Simulation summary

When PHF4 (P21/c) is calculated with r2SCAN+rVV10 shifted to the HSE06 gap, the long-wavelength refractive index is 1.40, the high-frequency dielectric constant is 1.95, the index of refraction at 589 nm is 1.40, the long-wavelength birefringence is 0.012, the refractive-index anisotropy at 589 nm is 0.012 and the V_d is 110. When Tl2Ca4O6(CO3) (Imm2) is calculated with r2SCAN, the E_above_hull is 6 meV per atom, the cohesion energy is 5.07 eV/atom, the calculated density is 5.73 g/cm3 and the formation energy with SOC is -2.209 eV/atom. When BiVS2 (P-1) is calculated with r2SCAN, the volume is 21.8 Å^3/atom. We ran r2SCAN on YPtZn3 (P2_1/m) and found that its g(E_F) is 0.38 per eV per atom. We ran r2SCAN on HfTi2As (Cmcm) and found that its average partial charge on hafnium by Bader partitioning is 0.71 e, its average partial charge on titanium by Bader partitioning is 0.65 e and its average partial charge on arsenic by Bader partitioning is -2.01 e. We ran r2SCAN+U+rVV10 on Fr2MnCl5 (I4mm) and found that its mean combined spin moment of each Mn atom and the polarization it induces is 4 Bohr magnetons. We ran r2SCAN on tetragonal Heusler Rh2CoSb and found that its Sb 5p orbital occupancy per atom is 3.3 and its occupied Sb 5p band centre relative to E_F is -5.17 eV. We ran r2SCAN+rVV10 on C18H2BrClF10 (P-1) and found that its E_above_hull is 308 meV per atom, its cohesion energy is 5.40 eV/atom and its calculated density is 2.14 g/cm3.